Calculated properties

Ba<sub>2</sub>PtPd (P2<sub>1</sub>/m), (010) surface plane, 6.9 Å thick film by LAK (remark: doubtful: it includes the strain energy of another functional's geometry) → γ<sub>surf</sub> 0.49 J m-2
TaRu<sub>5</sub>Si<sub>4</sub> (P4/mmm), (110) surface plane, 4.1 Å thick film by GGA-PBEsol → γ<sub>surf</sub> 2.33 J m-2
ZrNbN (P4/nmm), (100) surface plane, 4.9 Å thick film by r2SCAN meta-GGA → γ<sub>surf</sub> 2.42 J m-2
VWAl (P3m1), (11-20) surface plane, 4.3 Å thick film by GGA-PBEsol → γ<sub>surf</sub> 2.67 J m-2
Ni<sub>7</sub>Cu<sub>2</sub> (P-31m), (11-20) surface plane, 6.4 Å thick film by DFT-LDA (remark: doubtful: it includes the strain energy of another functional's geometry) → γ<sub>surf</sub> 2.73 J m-2
AgInSn (F-43m), (110) surface plane, 7.0 Å thick film by r2SCAN meta-GGA → γ<sub>surf</sub> 0.61 J m-2
niobium tetratelluride (P4/mcc), (100) surface plane, 13.0 Å thick film by r2SCAN meta-GGA → γ<sub>surf</sub> 0.15 J m-2
LaY5As6 (C2/m), (010) surface, 6.2 Å film by SevenNet-0 (machine-learned potential) → γ<sub>surf</sub> 1.30 J m-2
WCrB (Immm), (100) surface plane, 6.1 Å thick film by HSE06 hybrid DFT (remark: doubtful: it includes the strain energy of another functional's geometry) → γ<sub>surf</sub> 4.36 J m-2
Pd<sub>4</sub>Ag<sub>3</sub> (I4/mmm), (101) surface plane, 8.3 Å thick film by HSE06 hybrid DFT (remark: doubtful: it includes the strain energy of another functional's geometry) → γ<sub>surf</sub> 1.27 J m-2
TaMo<sub>6</sub> (I4/mmm), (100) surface plane, 4.7 Å thick film by EAM (force field) → γ<sub>surf</sub> 2.48 J m-2
Co<sub>2</sub>PtNi<sub>4</sub> (Imm2), (010) surface plane, 5.2 Å thick film by r2SCAN meta-GGA (remark: doubtful: it includes the strain energy of another functional's geometry) → γ<sub>surf</sub> 2.39 J m-2
tin dibromide (P6<sub>3</sub>/m), (0001) surface plane, 8.8 Å thick film by PET-OMAD-S (machine-learned potential) → γ<sub>surf</sub> 0.13 J m-2
CoNi4 (C2/m), (100) surface, 7.1 Å film by MACE-MPA-0 (machine-learned potential) → γ<sub>surf</sub> 2.73 J m-2
AuCu<sub>4</sub> (Immm), (010) surface plane, 3.5 Å thick film by HSE06 hybrid DFT (remark: doubtful: it includes the strain energy of another functional's geometry) → γ<sub>surf</sub> 1.33 J m-2 [observed: Cu0.8Au0.2 (alloy): mean surface energy 1.16 J/m² (1123 K)]
AuIn (Cmcm), (001) surface plane, 8.5 Å thick film by PET-OMat-S (machine-learned potential) → γ<sub>surf</sub> 0.62 J m-2
Ti2Pt3 (Cmcm), (001) surface, 4.6 Å film by GGA-PBEsol → γ<sub>surf</sub> 1.75 J m-2
ScCuIn (P-62m), (10-10) surface plane, 6.3 Å thick film by GGA-PBEsol → γ<sub>surf</sub> 1.63 J m-2
rubidium ozonide (P2<sub>1</sub>/c), (010) surface plane, 14.1 Å thick film by r2SCAN meta-GGA (remark: doubtful: it includes the strain energy of another functional's geometry) → γ<sub>surf</sub> 0.15 J m-2
Cr<sub>4</sub>Al (I4/m), (110) surface plane, 9.0 Å thick film by GGA-PBEsol → γ<sub>surf</sub> 3.73 J m-2
HfMoSi<sub>4</sub> (P4/mmm), (110) surface plane, 4.5 Å thick film by TM → γ<sub>surf</sub> 2.15 J m-2
CuCoS2 (R-3m), (11-20) surface, 5.0 Å film by r2SCAN meta-GGA → γ<sub>surf</sub> 0.88 J m-2
TlHgCl<sub>3</sub> (Pnma), (001) surface plane, 13.9 Å thick film by r2SCAN meta-GGA → γ<sub>surf</sub> 0.09 J m-2
Sc<sub>2</sub>Ga<sub>3</sub>AlN<sub>6</sub> (C2/m), (100) surface plane, 13.6 Å thick film by r2SCAN meta-GGA → γ<sub>surf</sub> 2.26 J m-2
AuAg<sub>8</sub> (I4/mmm), (110) surface plane, 12.2 Å thick film by DFT-LDA (remark: doubtful: it includes the strain energy of another functional's geometry) → γ<sub>surf</sub> 1.31 J m-2
Ti2Si (P-62m), (10-10) surface, 11.8 Å film by GAM (remark: doubtful: it includes the strain energy of another functional's geometry) → γ<sub>surf</sub> 2.82 J m-2
SrRh2As2 (I4/mmm), (101) surface, 19.1 Å film by HSE06 hybrid DFT (remark: doubtful: it includes the strain energy of another functional's geometry) → γ<sub>surf</sub> 0.78 J m-2
ScAuAg (P4/nmm), (100) surface, 7.0 Å film by r2SCAN meta-GGA → γ<sub>surf</sub> 1.62 J m-2
Pb<sub>3</sub>S<sub>2</sub>Se (Immm), (100) surface plane, 8.4 Å thick film by HSE06 hybrid DFT → γ<sub>surf</sub> 0.23 J m-2
Ca<sub>8</sub>Y (I4/mmm), (001) surface plane, 5.4 Å thick film by r2SCAN meta-GGA → γ<sub>surf</sub> 0.53 J m-2
VSnO<sub>4</sub> (I4<sub>1</sub>md), (110) surface plane, 13.9 Å thick film by HSE03 (remark: doubtful: it includes the strain energy of another functional's geometry) → γ<sub>surf</sub> 1.12 J m-2
Hg<sub>3</sub>ZnSe<sub>2</sub>Te<sub>2</sub> (R3m), (11-20) surface plane, 11.0 Å thick film by HSE06 hybrid DFT (remark: doubtful: it includes the strain energy of another functional's geometry) → γ<sub>surf</sub> 0.09 J m-2